Computed values

## Sn12As2P7 (P3m1, No. 156)
r²SCAN results
magnetic moment: 0.00 μB per atom